Computed values

rev-vdW-DF2 predicts that the band of the C-H stretch of CH bonded to two C and O (one mode per cell) at the reacting site after the step O-AlMe(OiPr)* + H2O → O-Al(OH)(OiPr)* + CH4 (earlier: AlMe2(OiPr) monomer binds at O-H and loses Me as CH4) on a-InGaZnO<sub>4</sub> (6.9 OH/nm²) (simulation cell of 1.2 nm²) (remark: such values missed their lab check in r2SCAN+rVV10; one small patch, and a learned potential made the glass; the product may have lower forms) has a band position (harmonic approximation) of 2946 cm⁻¹.
PBEsol gives the Sn_5 cluster on α-cristobalite SiO<sub>2</sub>(101) (2.4 OSiMe3/nm², 2.4 OH/nm²) (lowest-lying isomer found, unreacted with the support) (remark: the same calculation in r2SCAN+rVV10 missed its lab check; an atom lies within the surface; may include a change of the surface itself; includes the cost of raising sunken adatoms to the surface; a cluster changed between flat and heaped in this method; the flat form isn't level) a per-atom dissociation energy of the supported cluster into isolated adatoms of 2.19 eV and an energy required to detach a single atom from the cluster onto the bare surface as an isolated adatom of 2.96 eV.
HSE06+D3(BJ) gives an O vacancy near the interface of an amorphous SiO<sub>2</sub> layer on a MoS<sub>2</sub> monolayer (3.2 Å from interface 2 in a-SiO<sub>2</sub>, coordinated by 2 Si) (remark: one site in one model; one charge is only metastable; not converged with the cell's size; this method missed its lab check; includes rebonding) a configuration coordinate displacement ΔQ for the +2/0 transition of 17.1 amu^½ Å.
HSE06 gives Re on Zr's site in HfZrO4 (P-1) (an ordered alloy) (remark: spin-orbit coupling matters here, and is left out; less sure for a partly filled d or f shell; the host's gap may be too narrow) a (2−/4−) charge transition level above the VBM of 4.91 eV and a (2−/4−) charge transition level below the CBM of 0.54 eV.
ωB97X-D3(BJ) predicts that the oxidative addition Pt(CH<sub>3</sub>)<sub>2</sub>(CO)(g) + CH<sub>4</sub>(g) → PtH(CH<sub>3</sub>)<sub>3</sub>(CO)(g) (remark: a species has a lower, rearranged form) has a charge on the platinum centre in the product by Hirshfeld partitioning of 0.38 e.
ωB97M-V//PBE0-D3(BJ) gives the gas-phase reaction SiF3(NEt2) → SiHF3 + EtN=CHMe (remark: not checked against measurements) a ΔG (700 K, 1 bar) of 23 kJ/mol.
r2SCAN on HSE06 geometries predicts that an Os atom occupying an Al lattice site (Os<sub>Al</sub>) in wurtzite AlN (P6<sub>3</sub>mc, hexagonal) (charge 0, spin 1/2, about Cs symmetry, nucleus: Al with 4 N at 1.88 to 1.91 Å, 3.25 Å from the atom with the most spin) (remark: the isotropic part lacks core polarization) has an isotropic ²⁷Al HFCC of 12.1 MHz and a b(²⁷Al) = (A<sub>∥</sub> − A<sub>iso</sub>)/2 of 0.76 MHz.
TASK predicts that an O vacancy near the interface of amorphous Al<sub>2</sub>O<sub>3</sub> on cubic bixbyite In<sub>2</sub>O<sub>3</sub>(001) (a-Al<sub>2</sub>O<sub>3</sub> side, 1.1 Å from interface 2, local coordination 3 Al + 1 In) (remark: one site in one model; shallow levels aren't counted; a nearby site is lower; a lower state of another sort isn't counted; a lower structure may be missing) has a stable defect charge q over the entire band gap of bixbyite-type In<sub>2</sub>O<sub>3</sub> of 2 e.
r2SCAN gives an O atom (bonded to 1 In and 2 Zn; to 1 In and 3 Zn without the defect; 2.73 Å from the defect) at an O vacancy holding two H (charge 0; as two H on metals; the missing O was bonded to 4 Zn; nearest metals Zn at 1.7 Å, Zn at 2.0 Å, Zn at 2.1 Å, Zn at 2.6 Å and In at 3.1 Å) in amorphous In-Zn oxide (In:Zn = 1:5) (remark: not checked against measurements; a learned potential made the glass; with the core hole its sign may differ) a ΔE<sub>B</sub>(O 1s, initial state) with respect to the pristine-film O average of 0.02 eV and an initial-state O 1s core-level binding energy shift relative to the same atom in the defect-free structure of 0.00 eV.
HSE06 predicts that gallium on the hafnium site near the interface of a-HfO<sub>2</sub> on a-InGaZn<sub>4</sub>O<sub>7</sub> (0.4 Å from interface 2 in a-HfO<sub>2</sub>, coordinated by 7 O) (remark: one site in one model; a metastable level; involves a charge at which the stack's own anions bond to each other; this method missed its lab check) has an ε(+1/0) − E<sub>VBM</sub>, a-InGaZn<sub>4</sub>O<sub>7</sub> of 2.03 eV, an E<sub>CBM</sub>(a-InGaZn<sub>4</sub>O<sub>7</sub>) − ε(+1/0) of 0.44 eV, an ε(+1/0) − E<sub>VBM</sub>, a-HfO<sub>2</sub> of 2.04 eV and an E<sub>CBM</sub>(a-HfO<sub>2</sub>) − ε(+1/0) of 3.51 eV.
LC-ωPBE + transition-state theory with a kT/h prefactor gives a Si dangling bond (backed by two Si and one Ge, a model of the Pb1 centre) near the interface of SiO2 on Si0.5Ge0.5(001) strained to Si (1.0 Å into the Si0.5Ge0.5 from interface 1, total charge 0, reaction: Si• + H2O → Si-OH + H) (remark: one path at one site in one model; the bonds that change differ from those named; the released atom ends up bonded, not free; an end point may not be fully relaxed; not checked against measurements) a log₁₀ of the forward reaction rate (s⁻¹) including zero-point energy at 125 °C of -7.2 and a log₁₀ of the forward reaction rate (s⁻¹) including zero-point energy at 400 °C of 1.2.
HSE06 on r2SCAN geometries predicts that an O atom (bonded to 3 Ga; 3.17 Å from the defect) at interstitial H (charge +1; as a hydroxyl; nearest metals Ga at 2.3 Å, Ga at 2.6 Å, Ga at 2.8 Å, Ga at 2.8 Å and Ga at 2.8 Å) in amorphous In-Ga-O with In:Ga = 1:5 (remark: such values missed their lab check; a learned potential made the glass) has a ¹⁷O QCC (C_Q) of 5.91 MHz.
LC-ωPBE-D3(BJ)/SMD//B3LYP-D4 gives the aqueous cleavage of the In-N bond of InCl2(H2O)-NHIn(OH)2(H2O) (a cluster model of InN) by water (3 further explicit waters, in pure water, hydrolysis) (remark: this method missed its lab check; the metal has fewer neighbors than in many solids, so may react far more easily than its film; the metal may hold too few waters; ωB97M-V's barriers on metals are below measured ones; forms with a further bridge, which can be much lower, were left out) an overall free-energy barrier ΔG‡ (25 °C, largest climb from the reactants or any earlier minimum) of 64.9 kJ/mol and a lg(k/s⁻¹) per bond from Eyring theory in pure H2O at 25 °C of 1.4.
CCSD(T)//ωB97X-D3(BJ) gives the gas-phase dissociation YCl3(NHMe2) → YCl2(NHMe2) + Cl (remark: not checked against measurements) a bond dissociation energy at 0 K of 5.74 eV.
G0W0@ωB97X-D3(BJ)//ωB97X-D3(BJ) predicts that gaseous Pt(OH)(hfac) (name: (hexafluoroacetylacetonato)(hydroxo)platinum) (remark: not checked against measurements) has an E<sub>B</sub> of occupied level 25 (numbered from the HOMO, degenerate levels grouped) of 24.3 eV, an E<sub>B</sub> of occupied level 26 (numbered from the HOMO, degenerate levels grouped) of 25.2 eV, an E<sub>B</sub> of occupied level 27 (numbered from the HOMO, degenerate levels grouped) of 26.2 eV, an E<sub>B</sub> of occupied level 28 (numbered from the HOMO, degenerate levels grouped) of 30.0 eV, an E<sub>B</sub> of occupied level 29 (numbered from the HOMO, degenerate levels grouped) of 33.6 eV and an E<sub>B</sub> of occupied level 30 (numbered from the HOMO, degenerate levels grouped) of 38.7 eV.
r2SCAN predicts that a F–Hf defect pair (F<sub>O</sub>–Hf<sub>Al</sub>) in sapphire (Al<sub>2</sub>O<sub>3</sub>) (charge-state-specific ground-state geometry) (remark: not checked against measurements) has a V<sub>rel</sub> (q = +1, E<sub>F</sub> = VBM) of 13.8 Å^3 and an Ω<sub>rel</sub> for q = +1 with E<sub>F</sub> at the conduction-band minimum of 21.8 Å^3.
r2SCAN+rVV10 gives an O atom (bonded to C and Si, and to Zr of the surface; accepting an H bond from O) of intact adsorbed SiMe3(OEt) on hydroxylated (-111) surface of monoclinic ZrO<sub>2</sub> with 4.5 bridging OH groups per nm² (adsorption density 0.75 nm⁻²) (remark: a bond of the surface opens) a bond distance R(O–C) of 1.46 Å, a bond distance R(O–Si) of 1.71 Å, an adsorbate–surface O–Zr bond length of 2.50 Å, a r(H···A) as hydrogen-bond acceptor from O–H of 2.04 Å and a height z (z = 0 at the top heavy atom of the adsorbate-free surface) of 1.2 Å.
harmonic transition-state theory on optB88-vdW//rev-vdW-DF2 gives the reaction SiH3CH3* → CH3* + SiH3* on Ni/Si-terminated NiSi(111) precovered with 1.9 dmap per nm² (1.54 nm² cell, dmap: 1-dimethylamino-2-propoxide) (remark: the same calculation in rev-vdW-DF2 missed its lab check on clean surfaces' barriers; an adsorbed state may be short-lived; the layer has a lower arrangement that the search missed; a lower path, on which other bonds change too, may exist) a log10 k<sub>fwd</sub> (s⁻¹) at 200 °C of -8.5, a log10 k<sub>fwd</sub> (s⁻¹) at 300 °C of -5.0 and a log10 k<sub>fwd</sub> (s⁻¹) at 400 °C of -2.6.
binary-encounter-Bethe (BEB) theory on G0W0 levels//ωB97X-D3(BJ) predicts that gaseous RuCl(CO) (name: carbonylchlororuthenium) (remark: not checked against measurements; a ground state's spin is unsure) has a σ<sub>ion</sub> (total, electron impact, 70 eV) of 12.5 Å², a σ<sub>ion</sub> (total, electron impact, 100 eV) of 12.2 Å², a σ<sub>ion</sub> (total, electron impact, 200 eV) of 9.87 Å², a σ<sub>ion</sub> (total, electron impact, 500 eV) of 5.90 Å² and a σ<sub>ion</sub> (total, electron impact, 1000 eV) of 3.61 Å².
r2SCAN+rVV10 predicts that a near-interfacial O_i defect in the a-HfO<sub>2</sub>/single-layer MoS<sub>2</sub> heterostructure (5.5 Å into the amorphous HfO2 from interface 1, bonded to 1 Hf + 1 O at charge +1, bonded to 3 Hf at charge -2, Fermi level at the VBM of monolayer MoS2, against O2 molecules) (remark: one site in one model; includes a wider rearrangement of the stack; the defect moves or rebonds away from this site; its depth differs with its charge; not checked against measurements) has a formation energy, charge state -1 of 1.49 eV and a formation energy, charge state -2 of 2.14 eV.
LAK on r2SCAN geometries predicts that a metal with a share of the trapped electrons at interstitial H (charge -1; with two electrons trapped on metals) in amorphous In-Zn-O with In:Zn = 2:1 (remark: such values missed their lab check, which had only other elements; a learned potential made the glass; most sites may ionize in a larger cell; some sites aren't minima in HSE06; most sites include a lasting rearrangement of the glass; most sites are probably less stable than at charge +1) has a site-averaged magnitude of C_Q for ¹¹⁵In coordinated to 5 O (7 sites) of 171 MHz.
r2SCAN+rVV10 gives a C atom (in C5H5; bonded to H and 2 C, and to 2 W of the surface) of the adsorbed product of the step CoCp2 → Co(C5H5)* + C5H5* on bare (110)-oriented tungsten surface (adsorption density 0.88 nm⁻²) (remark: the product may have lower forms) a bond distance R(C–H) of 1.08 Å, a C-C bond length (min) of 1.47 Å, a longest C–C bond of 1.48 Å, a shortest C–W bond length to the surface of 2.42 Å, a distance from C to the farthest surface W atom bonded to it of 2.50 Å and a height z (z = 0 at the top heavy atom of the adsorbate-free surface) of 2.1 Å.
HSE06 on r2SCAN geometries predicts that an In atom (bonded to 6 O; 3.40 Å from the defect) at interstitial H (charge +1; as a hydroxyl; nearest metals Ga at 2.4 Å, Zn at 2.5 Å, Ga at 3.1 Å, Ga at 3.2 Å and Ga at 3.3 Å) in amorphous InGaZnO_x (In/Ga/Zn molar ratio 1/4/1) (remark: such values missed their lab check, which had only other elements; a learned potential made the glass; includes a lasting rearrangement of the glass) has a ¹¹⁵In C_Q of -214 MHz.
r2SCAN predicts that hafnium-doped TiO<sub>2</sub> in the anatase (I41/amd) structure (Hf on 3.12% of Ti sites, 9.1×10²⁰ Hf atoms per cm³) (periodic charge-neutral doping, pristine r2SCAN lattice constants) (remark: not checked against measurements) has a mean stress-free linear lattice strain of 0.219 %, a relative change in lattice parameter c on relaxing the cell of 0.360 %, a lattice strain perpendicular to the c axis upon cell relaxation of 0.149 %, a solute lattice expansion coefficient (linear strain per solute number density) of 2.40 Å^3 and a calculated change in E<sub>g</sub> due only to the lattice strain from the dopants of 0.000 eV.